Computed values

When VIr3In2 (space group P4/mmm) is calculated with DFT (r2SCAN), the paramagnetic Curie–Weiss temperature is 436 K. When the Mössbauer hyperfine parameters of 197Au in monoclinic AuTe2F (space group Cm) is calculated with r2SCAN+rVV10, the gold quadrupole splitting Δ is 3.33 mm/s, the zz component of the Au electric-field-gradient tensor in its principal axis system is 31.1 ×10²¹ V/m² and the EFG asymmetry parameter η at the Au site is 0.24. We ran DFT (r2SCAN) on sodalite-type Ca4Al6O12S (space group I-43m) (at 300 K) and found that its median group velocity of heat-carrying phonons is 3.0 km s⁻¹. When H vacancy in Hg2P2O7·2H2O (space group P-1) (site 2i at 0.42 0.96 0.25, in equilibrium with the phases into which the crystal would decompose) is calculated with r2SCAN with HSE06 band edges, the formation energy with the Fermi level at midgap is 1.20 eV. When a dilute C solute on Si's site in Pt2Si (space group I4/mmm) is calculated with DFT (r2SCAN), the ΔH_sol at saturation is 3.51 eV and the volume change is -2.7 Å³ per solute atom. When a Sr substitutional on Ag in tetragonal BaAgSF (space group P4/nmm) (in the growth that favours it most) is calculated with r2SCAN with HSE06 band edges (remark: further charges may be stable), the E_f(q = +1, EF = E_VBM) is 0.69 eV. We ran DFT (r2SCAN) on rhombohedral NaPb2IrO6 (space group R3) and found that its zz component of the Ir electric-field-gradient tensor in its principal axis system is -4.34 ×10²¹ V/m² and its EFG asymmetry parameter η at the Ir site is 0.00. When Al on Ti's site in Ruddlesden-Popper Sr2TiO4 (space group I4/mmm) (in the growth that favours it most) is calculated with r2SCAN with HSE06 band edges (remark: further charges may be stable), the E_f(q = 0, EF = E_VBM) is 0.78 eV and the E_f(q = -1, EF = E_VBM) is 1.64 eV.